Calculated properties

## Al₂SiO₅ film on the GaN(0001) substrate, N atom (bonded to 1 Si at 1.89 Å and 3 Ga at 1.97 to 1.98 Å; bonded to the added Si; 1.6 Å into the GaN from the interface at the Ga face (0001) of GaN) at a Ga dangling bond (backed by three N) with Si in place of the Ga (charge 0; 0.7 Å into the GaN from the interface at the Ga face (0001) of GaN) in a stack
r2SCAN ΔSCF on HSE06 geometries results
remark: atoms' shifts narrowly missed their lab check; one small model of the interface
ΔBE(N 1s) vs. the interior average of defect-free GaN: 0.12 eV

## diamond-cubic germanium, complex formed by substitutional C and substitutional Si, at the measured lattice, charge 0, C3v symmetry, atom: the defect's Si, with 1 C and 3 Ge as neighbours
r2SCAN results
highest single-atom vibrational wavenumber with all other atoms frozen: 349 cm^-1
second-highest vibrational wavenumber from the single-atom partial Hessian (all other atoms frozen): 335 cm^-1
single-atom vibrational frequency in the softest direction with all other atoms frozen: 335 cm^-1

## the product complex of the gas-phase ligand exchange NiCl2 + Zn(C2H5)2 → Ni(C2H5)Cl + Zn(C2H5)Cl, triplet
r2SCAN-D4//ωB97X-D3(BJ) results
remark: not checked against measurements
enthalpy relative to the separated reactants at 298 K: -139.3 kJ mol⁻¹

## amorphous In-Ga-Zn oxide (In:Ga:Zn = 1:1:2), Zn atom (neighbours O at 1.94, 1.97 and 2.06 Å; H at 1.85 Å; nearest metal In at 2.97 Å; 1.85 Å from the defect) at an O vacancy holding one H (charge -1; as H on metal; the missing O was bonded to 2 In and 2 Zn; nearest metals Zn at 1.7 Å, Zn at 2.0 Å, In at 2.1 Å, In at 2.1 Å and In at 3.1 Å)
r2SCAN results
remark: such values missed their lab check; a learned potential made the glass; it may ionize in a larger cell; metals trap two of the electrons, and in HSE06 such forms are almost never as stable as charge +1
⁶⁷Zn quadrupole coupling constant (C_Q): -26.6 MHz
quadrupole asymmetry parameter η: 0.67

## bare MgO(100), ordered monolayer of the amine C6H7N (R-NH2 → RNH2*, R = phenyl)
BEEF-vdW on rev-vdW-DF2 geometries results
remark: not checked against measurements; a small difference, which magnifies errors
grafting energy per additional molecule between grafting densities of 3.25 and 3.79 nm⁻² (negative = favourable): -0.4 eV

## amorphous oxide with a metal composition of In:Ga:Zn = 4:1:1, O atom (of those within 4 Å) whose 1s level changes most at an O vacancy (charge +2)
LAK ΔSCF on r2SCAN geometries results
remark: not checked against measurements; a learned potential made the glass; without the cell's charged background, about 0.2 eV higher per unit of positive charge; some sites include a lasting rearrangement of the glass
O 1s BE shift vs. the defect-free film's O mean (average of 31 sites): 0.37 eV
ΔBE(O 1s) relative to the O mean in the defect-free film (min of 31 sites): -0.76 eV
O 1s BE shift vs. the defect-free film's O mean (highest of 31 sites): 1.09 eV
site-averaged oxygen 1s core-electron binding energy shift (ΔCEBE) for the 5 sites bonded to 2 indium and 1 gallium atoms, relative to the oxygen mean in the defect-free film: 0.52 eV
mean O 1s binding energy of the 4 sites bound to 2 In, 1 Ga and 1 Zn minus that of all O atoms in the defect-free film: 0.71 eV
site-averaged O 1s CLS in 3-fold indium coordination (5 sites, site BE minus mean O BE in the defect-free film): 0.09 eV

## sixth transition state in the aqueous cleavage of the Si-N bond of Si(NH2)2(OH)-N(SiH3)2 (a cluster model of silicon nitride) by HF with HCl, 3 further explicit waters, etchant at 1 mol/L, its parts already together, associative path; at this point: Si-N breaks
B3LYP-D4/C-PCM results
Si–N_LG distance (LG: leaving group): 2.637 Å
magnitude of the imaginary wavenumber: 96 cm^-1

## amorphous indium-zinc oxide (1:2 In:Zn), O atom (neighbours Zn at 1.88 Å (which has 4 O), In at 2.10 Å (5 O), In at 2.13 Å (5 O)), defect-free, quenched sample 4, 1 eV broadening, energy scale calibrated to ZnO's measured peak
LAK with a full core hole on r2SCAN geometries results
remark: not checked against measurements; a learned potential made the glass
oxygen K-edge photoabsorption cross section at peak 1 of 2: 1.10 Mb
X-ray absorption cross-section σ at the 2nd of 2 O K-edge peaks: 0.61 Mb

## HfZrO₄ (hafnium zirconate) (Pc), S-on-O substitution, on the O site with 2 Hf + 1 Zr neighbours at a mean 2.11 Å, net spin 1 μB at charge +1 and 0 μB at charge 0
DD-r2SCAN results
remark: one charge is never the lowest (negative U); such values missed their lab check
relaxation energy in charge state +1, from the equilibrium geometry of charge state 0: 0.94 eV
Huang–Rhys factor S for relaxation in charge state +1 from the geometry of charge state 0: 26
energy of the effective phonon mode at charge +1, 1D configuration coordinate for the +1/0 transition: 29 meV
relaxation energy in charge state 0, from the equilibrium geometry of charge state +1: 1.03 eV
Huang–Rhys factor S for relaxation in charge state 0 from the geometry of charge state +1: 29
energy of the effective phonon mode at charge 0, 1D configuration coordinate for the +1/0 transition: 29 meV

## amorphous Ga-Zn oxide (Ga:Zn = 1:5), O atom (neighbours Zn at 1.96 Å (which has 4 O), Zn at 1.99 Å (3 O), Zn at 2.06 Å (4 O), Zn at 2.10 Å (5 O); 2.49 Å from the defect) at an O vacancy (charge 0; the missing O was bonded to 1 Ga and 2 Zn; nearest metals Zn at 1.6 Å, Zn at 1.6 Å, Ga at 1.6 Å, Zn at 3.2 Å and Zn at 3.4 Å)
LAK ΔSCF on r2SCAN geometries results
remark: not checked against measurements; a learned potential made the glass
O 1s BE shift vs. mean O BE of the defect-free film: -0.43 eV

## bare rutile TiO2(110), ordered monolayer of the amine C6H7N (R-NH2 → RNH2*, R = phenyl), 2.61 molecules per nm², 1 per cell
BEEF-vdW on rev-vdW-DF2 geometries results
remark: not checked against measurements; sensitive to the slab's thickness
SAM formation energy per molecule vs the unfunctionalized surface and gas-phase precursor (negative if exothermic): -1.15 eV

## H interstitial near the m-HfO₂(001)/a-SiO₂ interface, 0.2 Å into the amorphous SiO2 from interface 2, bonded to 1 O at charge +2, bonded to 1 Hf + 1 Si at charge -1, Fermi level at the VBM of monoclinic HfO2, against H2 molecules
HSE06 results
remark: one site in one model; includes a wider rearrangement of the stack; its rebonding leaves an atom further out short of a bond; the H stays a proton, with its electrons on the stack's own atoms; not checked against measurements
defect formation energy E_f for q = 0: 1.75 eV

## α-quartz SiO2(0001) with 9.7 geminal silanols per nm², etch step (*O)2SiF(OH) + HF(g) + HF(g) → (*O)2SiF2 + HF(g) + H2O(g) (HF replacing OH, with a second HF as the proton's relay), 1.44 nm² cell
r2SCAN+rVV10 results
length of the newly formed Si–F bond in the product: 1.58 Å

## ZrO₂(1̄11) (monoclinic, hydroxylated, 4.5 bridging OH/nm²), band of the Hf-Cl stretch of Cl bonded to Hf (one mode per cell) at the reacting site before the step O-H* + O-HfCl3* → (O)2HfCl2* + HCl (earlier: HfCl4 binds at O-H and loses Cl as HCl), 1.3 nm² cell
rev-vdW-DF2 results
remark: not checked against measurements; less sure, as it couples to atoms that were held
infrared band strength per cell for out-of-plane polarisation: 11 km/mol

## corundum (aluminum(III) oxide), Na-on-Al substitution, charge +1, spin 3/2, about C3 symmetry, nucleus: O with 3 Al at 1.86 to 1.96 Å and 1 Na at 2.12 Å, with the most spin, mean of 3 alike
r2SCAN on HSE06 geometries results
remark: the ground state is unsure
¹⁷O quadrupole coupling constant: -8.93 MHz
net spin within the atom's Voronoi cell: 0.557 electrons

## V_O + H near the interface of a-La₂O₃ on a-HfO₂, 0.5 Å into the amorphous HfO2 from interface 1
HSE06 results
remark: one site in one model; not checked against measurements
binding energy Eb referenced to an isolated H atom, positive for a bound state, with the defect charge unchanged at +1: 3.60 eV
binding energy Eb referenced to an isolated H atom, positive for a bound state, with the defect charge unchanged at 0: 2.88 eV
binding energy Eb referenced to an isolated H atom, positive for a bound state, with the defect charge unchanged at -1: 3.03 eV
Eb(H) at EF = EC of a-La₂O₃ (vs. free H atom, Eb > 0 means bound): 2.71 eV

## the reaction Al(N(CH3)2)F* → AlF* + N(CH3)2* on Al/Ru-terminated RuAl(110)
r2SCAN+rVV10//rev-vdW-DF2 results
remark: the same calculation in rev-vdW-DF2 missed its lab check; the slab's lower magnetic state isn't used
energy barrier for the surface reaction from the adsorbed initial state: 0.42 eV

## TiO₂ in the rutile structure with Sr on 1 of the Ti sites and 1 O site left vacant in 12 formula units, lowest arrangement found, stress-free, space group P1, the ideal rutile cell's axes a ≤ b
PBEsol results
remark: not checked against measurements; the rutile cell is probably only metastable; the rutile cell is partly reconstructed; the rutile cell can't hold a distortion that may lower it; the cell is polar, so this may be a frozen ferroelectric's response; undoped rutile TiO2 comes out much too soft; includes local shifts around the defects
polarization P from ionic displacements and formal charges: 54.0 μC cm⁻²

## clean cobalt (0001) surface, ordered monolayer of the carboxylic acid C12H22O2 (R-COOH → RCOO* + ½ H2, R = undec-10-enyl), 3.81 molecules per nm², 1 per cell
rev-vdW-DF2 results
remark: this kind of calculation missed its lab check
adlayer thickness from the outermost atom of the uncoated surface to that of the adsorbates, disregarding hydrogen: 12.4 Å

## polar orthorhombic (Pca21) HfO₂ with Gd on 12.5% of the cation sites and F on 6.25% of the anion sites, stress-free, one quasi-random Hf28Gd4O60F4 cell, uniform polarization reversal through the tetragonal structure
PBEsol results
remark: not checked against measurements
energy barrier to polarisation reversal, ΔEb: 78.0 meV per formula unit
energy of the polarization-reversed state with respect to the starting state, for a fixed dopant arrangement: 29.2 meV per formula unit
Psp (half the switching charge along c): 48.0 μC cm⁻²

## reconstructed bare monoclinic HfO₂(001) with O then replaced by 2 Br at 0.9 per nm², recoil ejection of Hf from the surface, kick along the outward normal to the Hf atom, which has 5 Hf-O and 1 Hf-Br bonds to the surface and lies 1.92 Å below the highest atom, 1.06 nm² cell at 0 K, one trajectory after a recoil of 14.96 eV, the departing fragment being the kicked atoms with any ligands that hung on them, less any that have broken away
r2SCAN molecular dynamics results
remark: may be off, as the trajectory didn't conserve energy well
drag-back force on the escaping fragment at 132.54 fs: -0.23 eV/Å
drag-back force on the escaping fragment at 175.61 fs: 1.35 eV/Å
drag-back force on the escaping fragment at 230.59 fs: -1.13 eV/Å
drag-back force on the escaping fragment at 283.27 fs: 1.67 eV/Å
drag-back force on the escaping fragment at 346.27 fs: -1.76 eV/Å

## gaseous MnCp(CO)(N2), name: carbonyl(cyclopentadienyl)(dinitrogen)manganese
binary-encounter-Bethe (BEB) theory on Hartree-Fock orbitals with an ωB97M-V threshold results
remark: not checked against measurements; a ground state's spin is unsure
total electron ionization cross section at 8 eV: 0.182 Å²
total electron ionization cross section at 10 eV: 0.639 Å²
total electron ionization cross section at 12 eV: 1.49 Å²
total electron ionization cross section at 15 eV: 2.71 Å²
total electron ionization cross section at 20 eV: 5.76 Å²
total electron ionization cross section at 30 eV: 11.3 Å²

## the reaction Co(CO)4* → Co(CO)3* + CO* on Si-terminated CoSi2(111) precovered with 5.4 I per nm², 1.12 nm² cell
RPBE//rev-vdW-DF2 results
remark: the barrier may be too high, as the path starts above the reactants' lowest state; the reactant is unbound in this method, so this means little
energy barrier for the surface reaction from the adsorbed initial state: 0.63 eV

## third transition state in the aqueous cleavage of the Si-N bond of Si(CH3)(NH2)2-NHSiH3 (a cluster model of SiCN) by two HF, 3 further explicit waters, etchant at 1 mol/L, its parts already together, associative path; at this point: Si-F forms
B3LYP-D4/C-PCM results
Si–N_LG distance (LG: leaving group): 1.735 Å
magnitude of the imaginary wavenumber: 70 cm^-1
bond-forming Si–F distance: 2.663 Å
attack angle relative to the bond to the leaving group: 170 deg

## Ni(CH3N(CH3)CH2C(CH3)O)(dmap) adsorbed on Al-terminated Ni2Al3(10-11), dmap: 1-dimethylamino-2-propoxide
rev-vdW-DF2 results
remark: a bond is so stretched that an adsorbate may be little more than its pieces
d_max(C-N) within the adsorbate: 1.50 Å
intra-adsorbate Ni–N bond length: 2.12 Å

## bare m-WO₃(001) surface, etch step ClF3(g) → ClF (on 1 O) + 2 F (each on 1 W) (ClF3 breaking its Cl-F bond), 1.08 nm² cell
r2SCAN+rVV10 results
remark: the saddle covers only part of the step; the saddle may be that of another motion
F-Cl separation at the saddle point (bond broken in the reaction): 3.90 Å
lower bound on the imaginary-mode wavenumber of the transition state: 178 cm^-1

## H_i near the amorphous-SiO₂/β-Ga₂O₃(2̄01) heterointerface, 1.5 Å into the amorphous SiO2 from interface 2, bonded to 1 O at charge +1, bonded to 1 Ga at charge -1
HSE06 results
remark: one site in one model; one charge is only metastable; the H stays a proton, with its electrons on the stack's own atoms; this method missed its lab check; includes rebonding
vertical level above valence band of β-Ga2O3 (charge 0 to +1): 2.52 eV
lattice relaxation energy following the vertical 0 → +1 transition: 2.05 eV
ΔQ between the relaxed geometries of charge states +1 and 0: 9.0 amu^½ Å

## gas-phase reaction SiH₃N(CH₃)₂ + HBr → SiH₂BrN(CH₃)₂ + H₂
ωB97M-V//ωB97X-D3(BJ) results
298 K reaction enthalpy: -98.1 kJ mol⁻¹
reaction free energy ΔG at 100 °C and 1 bar: -86.0 kJ mol⁻¹
reaction free energy ΔG at 200 °C and 1 bar: -82.6 kJ mol⁻¹
reaction free energy ΔG at 300 °C and 1 bar: -79.4 kJ mol⁻¹
reaction free energy ΔG at 400 °C and 1 bar: -76.3 kJ mol⁻¹

## an antiparallel bilayer of MgBr2 on GaSe sliding from AbbA BaC to AbbA CbA stacking, sites lettered from the bottom, anions in capitals, strained to a common lattice
optB86b-vdW results
remark: not checked against measurements
lattice parameter: 3.791 Å
change in the electrostatic potential rise from the vacuum below to the vacuum above: 29.2 mV
switchable 2D polarisation (half the magnitude of the change in vertical dipole per unit area): 0.129 pC/m

## amorphous Ga-Zn oxide (Ga:Zn = 2:1), O atom (bonded to 2 Ga and 1 Zn; 3.20 Å from the defect) (the higher in coupling of 2 such) at an O vacancy (charge +2; the missing O was bonded to 3 Ga; nearest metals Ga at 1.9 Å, Ga at 1.9 Å, Ga at 2.1 Å, Ga at 3.2 Å and Zn at 3.5 Å)
r2SCAN results
remark: such values missed their lab check; a learned potential made the glass; includes a lasting rearrangement of the glass
¹⁷O QCC (C_Q): 5.36 MHz
quadrupole asymmetry parameter η: 0.53

## amorphous InGaZnO₄ slab bearing 6.9 OH per square nanometer of surface, band of the rock of SiH2 bonded to two O (mixed with the skeletal bend at SiH2 bonded to two O; one mode per cell) at the reacting site after the step O-H* + O-SiH2(NEt2)* → (O)2SiH2* + HNEt2 (earlier: SiH2(NEt2)2 binds at O-H and loses NEt2 as HNEt2), 1.2 nm² cell
PBEsol results
remark: not checked against measurements; one small patch, and a learned potential made the glass; the product may have lower forms
infrared band strength per cell for out-of-plane polarisation: 27 km/mol

## the reaction Rh(cod)(Cp)* → Rh(cyclo[CCHCHCHCH])(cod)* + H* on Rh(211) precovered with 1.1 (Cp) per nm², 1.78 nm² cell, cod: 1,5-cyclooctadiene
rev-vdW-DF2 results
remark: this method missed its lab check on clean surfaces' barriers; an adsorbate's ring lies on the surface, and has nearly left its metal
energy barrier for the surface reaction from the adsorbed initial state: 0.53 eV